Formula	Symmetry	Case	Method	Remark	Result
PtAuAgZn	P4mm	Fe substituting for Pt, 1 in 8	r2SCAN meta-GGA	-	substitution energy 1.1 eV
Ir2Ga9	Pc	Si substituting for Ga (site 4 of 9), 1 in 36	HSE06 hybrid DFT	-	density of states within about 0.4 eV of the Fermi level 0.172 states/eV per atom
monoclinic Sn₂In₂Ag₃(001) surface	C2/m	thickness t = 9.6 Å	r²SCAN+SOC	doubtful	density of states within about 0.2 eV of the Fermi level 0.368 states/eV per atom
tetragonal In₅PdZr	P4/mmm	Cu_Pd, 1/4 substitution	DFT (PBEsol)	-	density of states within about 0.4 eV of the Fermi level 0.493 states/eV per atom
monoclinic Sn₃TiS₈	P2/m	sheet, 2-layer	DFT-LDA	-	electron affinity 6.3 eV
tetragonal Cd₆SSe₂Te₃	P4̄m2	Sᵢ×, supercell of 24 atoms	TPSS	-	computed widest gap near the Fermi level 0.766 eV; computed gap between filled and empty levels 0.766 eV
orthorhombic Al₂Ni₂CoTi	Cmmm	-	HISS	-	computed band gap 0.0 eV
tetragonal AlLa₂Si₂	P4/mbm	-	BEEF-vdW	-	density of states within about 0.4 eV of the Fermi level 0.508 states/eV per atom
tetragonal AgAu₂(001) surface	I4/mmm	thickness t = 6.1 Å	HSE06 hybrid DFT	-	computed band gap 0.0 eV
VMoC	P3m1	(11-20) surface, 7.4 Å film	BEEF-vdW	doubtful: it includes the strain energy of another functional's geometry	surface energy 3.4 J/m²
MgZr4Cu	P4/mmm	Al substituting for Mg, 1 in 4	PET-OMat-S (machine-learned potential)	-	substitution energy -0.6 eV
monoclinic Hf₃Ca₂O₈	C2/m	-	DFT (PBEsol)	-	bulk modulus 123 GPa